First-principles data

Crystal	Functional	Remark	log₁₀(compensating charge density/cm⁻³)
WS2:Ta ([Ta] = 10^20.7 cm⁻³, growth temperature 900 °C, anion share 0.6)	VASP (PBEsol with hybrid band edges)	an upper limit	12